cubic HfN (hafnium mononitride) in Fm3̄m, #225, freestanding (100) thin film (t = 2.93 nm), 13-layer slab at 300 K, current in the [001] direction by PBEsol + non-self-consistent spin-orbit coupling on rescaled r²SCAN geometries (remark: not checked against measurements) -> ballistic electrical conductance per unit width with a rigid -0.2 eV shift of the Fermi level 33.3 G₀/nm, ballistic electrical conductance per unit width with a rigid -0.1 eV shift of the Fermi level 34.4 G₀/nm, ballistic electrical conductance per unit width with a rigid +0.1 eV shift of the Fermi level 35.3 G₀/nm, ballistic electrical conductance per unit width with a rigid +0.2 eV shift of the Fermi level 36.0 G₀/nm